Simulation summary

When Sn on the In site (site 2 of 3) in ordered CuIn$_{1.5}$Ga$_{0.5}$ (space group P$\bar{4}$m2, #115) (1 in 12) is calculated with MS-B86bl (remark: doubtful: it includes the strain energy of another functional's geometry), the ΔE$_{sub}$ is -0.07 eV. We ran DFT-PBEsol on Co on the Au site in Ba$_{3}$Au$_{2}$Zn$_{2}$As$_{4}$ (space group P$\bar{3}$m1, #164) (1 in 6) and found that its ΔE$_{sub}$ is 1.31 eV. We ran DFT (LDA) on Na on the Ca site in CaScSe$_{2}$ (space group P4/mmm, #123) (1 in 8) (remark: doubtful: it includes the strain energy of another functional's geometry) and found that its ΔE$_{sub}$ is 1.14 eV. When Ga on the Ge site in Sc$_{3}$ZnAl$_{3}$Ge$_{2}$ (space group P31m, #157) (1 in 6) is calculated with SCAN+rVV10 (remark: doubtful: it includes the strain energy of another functional's geometry), the ΔE$_{sub}$ is 0.22 eV. We ran DFT-r2SCAN on In on the Pd site in PdCo$_{3}$SiGe$_{3}$ (space group Cm, #8) (1 in 4) and found that its ΔE$_{sub}$ is 1.75 eV. We ran DFT-PBEsol on Zn on the Mn site in AlB2-type MnB$_{2}$ (1 in 8) and found that its ΔE$_{sub}$ is 3.18 eV. When Rb on the Cs site in Cs$_{2}$CaCd$_{2}$Te$_{4}$ (space group P$\bar{1}$, #2) (1 in 8) is calculated with DFT-PBEsol, the ΔE$_{sub}$ is 0.17 eV. When Ni on the Ag site (site 3 of 4) in Ag$_{2}$Cu$_{3}$In (space group P3m1, #156) (1 in 16) is calculated with DFT-r2SCAN (remark: doubtful), the ΔE$_{sub}$ is 0.53 eV. When Ti on the Mo site (site 2 of 3) in NbVMo$_{6}$ (space group P4/mmm, #123) (1 in 24) is calculated with MACE-MPA-0 (machine-learned potential), the ΔE$_{sub}$ is -0.22 eV. We ran vdW-DF3-opt2 on Se on the S site (6-fold site) in La$_{3}$NOS$_{2}$ (space group C2/m, #12) (1 in 8) (remark: doubtful: it includes the strain energy of another functional's geometry) and found that its ΔE$_{sub}$ is 0.44 eV. When Sn substituting for Si in ZnSiO3 (space group Ibam) (1 in 8) is calculated with DFT-HSE06, the ΔE$_{sub}$ is 5.12 eV. We ran DFT-PBEsol on Se substituting for I in RaBiO2I (space group Cmcm) (1 in 8) and found that its ΔE$_{sub}$ is 2.43 eV. We ran DFT-PBEsol on Pb on the Zr site in Hf$_{3}$Zr$_{2}$CN$_{4}$ (space group C2/m, #12) (1 in 6) and found that its ΔE$_{sub}$ is 7.17 eV. When Mn on the Ga site in chalcopyrite CuGaTe$_{2}$ (1 in 10) is calculated with PET-OMat-S+D3(BJ) (machine-learned potential), the ΔE$_{sub}$ is 0.49 eV. When In on the Sb site (4-fold site) in LaCuPdSb$_{2}$ (space group Cmme, #67) (1 in 12) is calculated with PET-OMAD-S (machine-learned potential), the ΔE$_{sub}$ is 0.01 eV. When Ti on the vanadium site (site 2 of 2) in V$_{4}$InC$_{2}$As (space group P$\bar{6}$m2, #187) (1 in 16) is calculated with SOGGA, the ΔE$_{sub}$ is -0.63 eV.